We ran r²SCAN on NbCoAl (space group P-62m) and found that its site-projected magnetic moment of Nb is 0.05 μB.
We ran r²SCAN on NiV6Ge (space group Pm-3) and found that its site-projected magnetic moment of V is 0.34 μB and its site-projected magnetic moment of Ni is 0.41 μB.
We ran r²SCAN on Sc4Au3SrO12 (space group Im-3) and found that its site-projected magnetic moment of Au is 0.09 μB and its site-projected magnetic moment of O is 0.05 μB.
We ran r2SCAN+U on Cr2K4O7 (space group C2) and found that its site-projected magnetic moment of Cr is 0.76 μB.
When Li4TiIrO6 (space group C2) is calculated with r²SCAN, the site-projected magnetic moment of Ir is 0.47 μB.
When NiFe3 (space group Cmmm) is calculated with r²SCAN, the site-projected magnetic moment of Ni is 0.80 μB.
We ran r²SCAN on VPt9Sn2 (space group P4/mmm) and found that its site-projected magnetic moment of V is 1.48 μB.
When Pu2O2Cl5 (space group Cmmm) is calculated with r2SCAN+U, the site-projected magnetic moment of Pu is 3.17 μB and the site-projected magnetic moment of O is -0.22 μB.
When C18H34MnN4O14 (space group P-1) is calculated with r2SCAN+rVV10, the site-projected magnetic moment of Mn is 4.18 μB.
When SnCo6Y12 (space group Im-3) is calculated with r²SCAN, the site-projected magnetic moment of Y is -0.13 μB and the site-projected magnetic moment of Co is 0.97 μB.
When CrMn2B4 (space group Immm) is calculated with r²SCAN, the site-projected magnetic moment of Cr is -1.20 μB and the site-projected magnetic moment of Mn is 2.33 μB.
When Ni(UO2)2(PO4)2·12H2O (space group P-1) is calculated with r2SCAN+U+rVV10, the site-projected magnetic moment of Ni is 1.74 μB.